Simulation summary

Compound  Case  Theory  Remark  Total Bader charge of the cluster [e]
cluster of 2 tungsten atoms on a (0001)-oriented 4H-SiC substrate passivated with one H per uppermost Si atom  lowest-energy configuration found, surface reaction allowed  r2SCAN+rVV10  it reacts with the surface, and a lower structure may well be missing  1.46